Simulation summary

formula	case	functional	shortest N–Mo bond length between adsorbate and surface [Å]
nitrogen adatom on NH-precovered molybdenum (110) (12.5 × 10¹⁴ NH per cm²)	slab cell with a surface area of 1.12 nm²	rev-vdW-DF2	1.97